First-principles data

Calculations on a surface Al atom (bonded to 5 O, and to S of the adsorbate; 2.0 Å below the adsorbate-free surface's top heavy atom) beside intact adsorbed MeSH on amorphous Al2O3 with 7.2 OH groups/nm² (coverage 0.90 × 10¹⁴ cm⁻²) with r2SCAN+rVV10 (remark: one small patch, and a learned potential made the glass; the surface is metastable, as it has a lower form) yield a length of the shortest aluminum–oxygen bond of 1.82 Å, a d_max(Al–O) of 2.04 Å and an Al(surface)-S(adsorbate) bond distance of 2.56 Å.